First-principles data

| compound | symmetry | method | calculated band gap [eV] |
|---|---|---|---|
| AuBaCsC4 | I4mm | DFT-HSE06 | 3.17 |